Computed values

RhAu2Zn4 (I4/mmm) by DFT-r2SCAN → unscreened free-electron (Drude) plasma energy 7.12 eV, unscreened plasma energy (minimum over polarisation directions) 6.81 eV, energy of the lowest plasmon mode 12.23 eV, plasmonic FOM (−Re ε/Im ε) at 633 nm 1.9, αs (opaque sample) 22 %, visible light transmittance of a 10 nm film 44 %
Al5La3 (Cmcm) by DFT-r2SCAN → unscreened free-electron (Drude) plasma energy 2.14 eV, unscreened plasma energy (minimum over polarisation directions) 1.91 eV, energy of the lowest plasmon mode 12.46 eV, αs (opaque sample) 45 %, visible light transmittance of a 10 nm film 24 %, bandwidth of hyperbolic dispersion 0.00 eV
AuIrMg2 (I4/mmm) by DFT-r2SCAN → unscreened free-electron (Drude) plasma energy 6.51 eV, unscreened plasma energy (minimum over polarisation directions) 6.09 eV, energy of the lowest plasmon mode 16.12 eV, plasmonic FOM (−Re ε/Im ε) at 633 nm 0.51, αs (opaque sample) 33 %, visible light transmittance of a 10 nm film 26 %
Ga4NiPd2Y (R-3m) by DFT-r2SCAN → unscreened free-electron (Drude) plasma energy 5.24 eV, unscreened plasma energy (minimum over polarisation directions) 3.35 eV, energy of the lowest plasmon mode 14.53 eV, plasmonic FOM (−Re ε/Im ε) at 633 nm 0.17, αs (opaque sample) 39 %, visible light transmittance of a 10 nm film 32 %
La2Cu3Ga5 (P-4m2) by DFT-r2SCAN → unscreened free-electron (Drude) plasma energy 4.77 eV, energy of the lowest plasmon mode 13.54 eV, αs (opaque sample) 41 %, visible light transmittance of a 10 nm film 25 %, bandwidth of hyperbolic dispersion 0.00 eV, mean imaginary dielectric constant ε₂ due to interband transitions at wavelengths of 800 to 2500 nm 26
Ti3Ni5P4 (Pm) by DFT-r2SCAN → unscreened free-electron (Drude) plasma energy 1.61 eV, unscreened plasma energy (minimum over polarisation directions) 1.48 eV, energy of the lowest plasmon mode 21.03 eV, αs (opaque sample) 47 %, visible light transmittance of a 10 nm film 24 %, bandwidth of hyperbolic dispersion 0.00 eV
C2CuHf4Sn (P-6m2) by DFT-r2SCAN → unscreened free-electron (Drude) plasma energy 3.72 eV, unscreened plasma energy (minimum over polarisation directions) 2.51 eV, energy of the lowest plasmon mode 17.30 eV, αs (opaque sample) 45 %, visible light transmittance of a 10 nm film 29 %, bandwidth of hyperbolic dispersion 0.00 eV
InIr2Mg2 (P4/mbm) by DFT-r2SCAN → unscreened free-electron (Drude) plasma energy 3.97 eV, unscreened plasma energy (minimum over polarisation directions) 2.51 eV, energy of the lowest plasmon mode 13.49 eV, αs (opaque sample) 47 %, visible light transmittance of a 10 nm film 25 %, bandwidth of hyperbolic dispersion 0.46 eV
Ba3Fe2GaO9 (P-3m1) by r²SCAN+U → unscreened free-electron (Drude) plasma energy 1.72 eV, unscreened plasma energy (minimum over polarisation directions) 1.56 eV, αs (opaque sample) 66 %, visible light transmittance of a 10 nm film 68 %, bandwidth of hyperbolic dispersion 0.00 eV, mean imaginary dielectric constant ε₂ due to interband transitions at wavelengths of 800 to 2500 nm 11
CrMn2 (P-3m1) by DFT-r2SCAN → unscreened free-electron (Drude) plasma energy 4.08 eV, unscreened plasma energy (minimum over polarisation directions) 3.83 eV, energy of the lowest plasmon mode 14.52 eV, αs (opaque sample) 45 %, visible light transmittance of a 10 nm film 52 %, bandwidth of hyperbolic dispersion 0.00 eV
La8AsP3Te4 (R-3m) by r²SCAN+rVV10 → unscreened free-electron (Drude) plasma energy 3.34 eV, unscreened plasma energy (minimum over polarisation directions) 2.67 eV, energy of the lowest plasmon mode 1.43 eV, width Δ(ħω) of the transparency band above the plasmon 0.00 eV, αs (opaque sample) 65 %, visible light transmittance of a 10 nm film 63 %
CsF6Ni2 (Fd-3m) by r²SCAN+U → unscreened free-electron (Drude) plasma energy 1.70 eV, energy of the lowest plasmon mode 1.51 eV, width Δ(ħω) of the transparency band above the plasmon 6.70 eV, αs (opaque sample) 71 %, visible light transmittance of a 10 nm film 95 %, mean imaginary dielectric constant ε₂ due to interband transitions at wavelengths of 800 to 2500 nm 2.6
Sc4Ni2In5 (P2/m) by DFT-r2SCAN → unscreened free-electron (Drude) plasma energy 4.15 eV, unscreened plasma energy (minimum over polarisation directions) 2.91 eV, energy of the lowest plasmon mode 12.96 eV, plasmonic FOM (−Re ε/Im ε) at 633 nm 0.15, αs (opaque sample) 39 %, visible light transmittance of a 10 nm film 28 %
Al3Ca2MgPt2 (Cm) by DFT-r2SCAN → unscreened free-electron (Drude) plasma energy 4.19 eV, unscreened plasma energy (minimum over polarisation directions) 3.10 eV, energy of the lowest plasmon mode 13.37 eV, plasmonic FOM (−Re ε/Im ε) at 633 nm 0.76, αs (opaque sample) 38 %, visible light transmittance of a 10 nm film 41 %
CPTh2 (R-3m) by DFT-r2SCAN → unscreened free-electron (Drude) plasma energy 3.95 eV, unscreened plasma energy (minimum over polarisation directions) 3.88 eV, energy of the lowest plasmon mode 1.26 eV, width Δ(ħω) of the transparency band above the plasmon 0.00 eV, αs (opaque sample) 60 %, visible light transmittance of a 10 nm film 47 %
Nb3V3Rh2 (Pmm2) by DFT-r2SCAN → unscreened free-electron (Drude) plasma energy 3.60 eV, unscreened plasma energy (minimum over polarisation directions) 3.40 eV, energy of the lowest plasmon mode 10.84 eV, plasmonic FOM (−Re ε/Im ε) at 633 nm 0.23, αs (opaque sample) 32 %, visible light transmittance of a 10 nm film 11 %
Au3Pd3Y (R-3) by DFT-r2SCAN → unscreened free-electron (Drude) plasma energy 3.51 eV, plasmonic FOM (−Re ε/Im ε) at 633 nm 0.17, αs (opaque sample) 40 %, visible light transmittance of a 10 nm film 26 %, bandwidth of hyperbolic dispersion 0.00 eV, mean imaginary dielectric constant ε₂ due to interband transitions at wavelengths of 800 to 2500 nm 38
InOPr3 (Pm-3m) by DFT-r2SCAN → unscreened free-electron (Drude) plasma energy 3.98 eV, energy of the lowest plasmon mode 8.02 eV, plasmonic FOM (−Re ε/Im ε) at 633 nm 0.00, αs (opaque sample) 44 %, visible light transmittance of a 10 nm film 21 %, mean imaginary dielectric constant ε₂ due to interband transitions at wavelengths of 800 to 2500 nm 21
CoPt2 (I4/mmm) by DFT-r2SCAN → unscreened free-electron (Drude) plasma energy 7.00 eV, unscreened plasma energy (minimum over polarisation directions) 5.52 eV, plasmonic FOM (−Re ε/Im ε) at 633 nm 0.68, αs (opaque sample) 27 %, visible light transmittance of a 10 nm film 18 %, bandwidth of hyperbolic dispersion 0.00 eV
Ge4IrLa2Pd3 (P4mm) by DFT-r2SCAN → unscreened free-electron (Drude) plasma energy 4.17 eV, unscreened plasma energy (minimum over polarisation directions) 2.37 eV, energy of the lowest plasmon mode 13.06 eV, plasmonic FOM (−Re ε/Im ε) at 633 nm 0.46, αs (opaque sample) 41 %, visible light transmittance of a 10 nm film 44 %
IrRh5Sc2 (Pbam) by DFT-r2SCAN → unscreened free-electron (Drude) plasma energy 4.91 eV, unscreened plasma energy (minimum over polarisation directions) 4.83 eV, energy of the lowest plasmon mode 9.78 eV, plasmonic FOM (−Re ε/Im ε) at 633 nm 0.99, αs (opaque sample) 29 %, visible light transmittance of a 10 nm film 20 %
InSb2Se (P21/m) by r²SCAN+rVV10 → unscreened free-electron (Drude) plasma energy 3.19 eV, unscreened plasma energy (minimum over polarisation directions) 1.13 eV, energy of the lowest plasmon mode 15.25 eV, αs (opaque sample) 44 %, visible light transmittance of a 10 nm film 17 %, bandwidth of hyperbolic dispersion 0.16 eV
Ru2ScY (Fm-3m) by DFT-r2SCAN → unscreened free-electron (Drude) plasma energy 6.36 eV, energy of the lowest plasmon mode 11.60 eV, αs (opaque sample) 40 %, visible light transmittance of a 10 nm film 34 %, mean imaginary dielectric constant ε₂ due to interband transitions at wavelengths of 800 to 2500 nm 25
Y3Ir9Sn3Si2 (P-62m) by DFT-r2SCAN → unscreened free-electron (Drude) plasma energy 3.18 eV, unscreened plasma energy (minimum over polarisation directions) 1.93 eV, energy of the lowest plasmon mode 18.81 eV, αs (opaque sample) 43 %, visible light transmittance of a 10 nm film 27 %, bandwidth of hyperbolic dispersion 0.00 eV
GeInRh2Sr (P4/nmm) by DFT-r2SCAN → unscreened free-electron (Drude) plasma energy 4.09 eV, energy of the lowest plasmon mode 12.96 eV, plasmonic FOM (−Re ε/Im ε) at 633 nm 0.40, αs (opaque sample) 40 %, visible light transmittance of a 10 nm film 32 %, bandwidth of hyperbolic dispersion 0.00 eV
Ni3AuBi8 (R-3) by DFT-r2SCAN → unscreened free-electron (Drude) plasma energy 3.83 eV, unscreened plasma energy (minimum over polarisation directions) 3.78 eV, energy of the lowest plasmon mode 15.35 eV, plasmonic FOM (−Re ε/Im ε) at 633 nm 0.43, αs (opaque sample) 29 %, visible light transmittance of a 10 nm film 14 %
CMgPdRh2 (P4/mmm) by DFT-r2SCAN → unscreened free-electron (Drude) plasma energy 2.36 eV, unscreened plasma energy (minimum over polarisation directions) 2.25 eV, energy of the lowest plasmon mode 13.87 eV, plasmonic FOM (−Re ε/Im ε) at 633 nm 0.19, αs (opaque sample) 42 %, visible light transmittance of a 10 nm film 25 %
Ge4La3Zn4 (Immm) by DFT-r2SCAN → unscreened free-electron (Drude) plasma energy 2.97 eV, unscreened plasma energy (minimum over polarisation directions) 2.83 eV, energy of the lowest plasmon mode 13.89 eV, αs (opaque sample) 49 %, visible light transmittance of a 10 nm film 22 %, bandwidth of hyperbolic dispersion 0.00 eV
Mn3Si2V3 (R32) by DFT-r2SCAN → unscreened free-electron (Drude) plasma energy 3.41 eV, unscreened plasma energy (minimum over polarisation directions) 3.20 eV, energy of the lowest plasmon mode 20.73 eV, αs (opaque sample) 41 %, visible light transmittance of a 10 nm film 14 %, bandwidth of hyperbolic dispersion 0.00 eV
Pt7Zn3 (C2/m) by DFT-r2SCAN → unscreened free-electron (Drude) plasma energy 3.96 eV, unscreened plasma energy (minimum over polarisation directions) 3.46 eV, energy of the lowest plasmon mode 22.94 eV, plasmonic FOM (−Re ε/Im ε) at 633 nm 0.19, αs (opaque sample) 34 %, visible light transmittance of a 10 nm film 17 %
AuBi2La (P4/nmm) by r²SCAN+rVV10 → unscreened free-electron (Drude) plasma energy 4.45 eV, unscreened plasma energy (minimum over polarisation directions) 2.68 eV, energy of the lowest plasmon mode 12.14 eV, plasmonic FOM (−Re ε/Im ε) at 633 nm 0.14, αs (opaque sample) 39 %, visible light transmittance of a 10 nm film 20 %
La2Pt4SbSi3 (P-4m2) by DFT-r2SCAN → unscreened free-electron (Drude) plasma energy 4.40 eV, unscreened plasma energy (minimum over polarisation directions) 3.01 eV, energy of the lowest plasmon mode 15.88 eV, plasmonic FOM (−Re ε/Im ε) at 633 nm 0.02, αs (opaque sample) 44 %, visible light transmittance of a 10 nm film 32 %